First-principles data

PBEsol+D3(BJ) run on cubic HgTe (F-43m, cubic), uniaxial strain ∥ [110]: -1.5%, transverse dimensions constant finished: energy difference ΔE with respect to the unstrained lattice = 1.659 meV/atom, uniaxial stress σ (positive in tension) = -1.048 GPa
r²SCAN run on Sr2AlNbO6 (Fm-3m, cubic), biaxially strained by -1% in the (001) plane finished: energy difference ΔE with respect to the unstrained lattice = 2.898 meV/atom, mean in-plane normal stress in the tension-positive convention = -3.729 GPa
r²SCAN+D3(BJ) run on InSbS3 (Cmc21), +2.4% uniaxial strain along [010] finished: energy difference ΔE with respect to the unstrained lattice = 1.378 meV/atom, uniaxial stress σ (positive in tension) = 0.718 GPa
r²SCAN run on Al2AsSb (R3m, rhombohedral), [11-20] axis strained uniaxially by -1% finished: energy difference ΔE with respect to the unstrained lattice = 0.821 meV/atom, uniaxial stress σ (positive in tension) = -0.998 GPa
PET-MAD-S 1.6 (machine-learned potential) run on La2W4SiGe3C2 (I4mm, tetragonal), [110] axis strained uniaxially by -0.8% finished: energy difference ΔE with respect to the unstrained lattice = 1.231 meV/atom, uniaxial stress σ (positive in tension) = -2.949 GPa
rev-vdW-DF2 run on In3GaAl2N6 (P3m1, trigonal), biaxially strained by +2.4% in the (0001) plane finished: energy difference ΔE with respect to the unstrained lattice = 13.41 meV/atom, mean in-plane normal stress in the tension-positive convention = 6.374 GPa
GGA-PBEsol run on RbKSb2S4 (C2, monoclinic), biaxially strained by -0.8% in the (001) plane finished: energy difference ΔE with respect to the unstrained lattice = 0.385 meV/atom, mean in-plane normal stress in the tension-positive convention = -0.259 GPa
MACE-MPA-0 (machine-learned potential) run on 3C-SiC, biaxially strained by +0.5% in the (111) plane finished: energy difference ΔE with respect to the unstrained lattice = 0.934 meV/atom, mean in-plane normal stress in the tension-positive convention = 2.812 GPa
LDA run on Hg5SSeTe3 (R3m, rhombohedral), [0001] axis strained uniaxially by -2% finished: energy difference ΔE with respect to the unstrained lattice = 2.276 meV/atom, uniaxial stress σ (positive in tension) = -1.165 GPa
GGA-PBEsol run on Zn2AlBiO6 (R3, rhombohedral), -3% biaxial strain in (11-20), no Poisson relaxation finished: energy difference ΔE with respect to the unstrained lattice = 23.15 meV/atom, mean in-plane normal stress in the tension-positive convention = -12.23 GPa
r²SCAN run on Pb2CdSnTe4 (R3m), -1% uniaxial strain along [0001] finished: energy difference ΔE with respect to the unstrained lattice = 0.425 meV/atom, uniaxial stress σ (positive in tension) = -0.413 GPa
PET-OMat-S (machine-learned potential) run on rock-salt InAs (Fm-3m), +2% biaxial strain in the (001) plane, other dimensions held finished: energy difference ΔE with respect to the unstrained lattice = 8.355 meV/atom, mean in-plane normal stress in the tension-positive convention = 2.479 GPa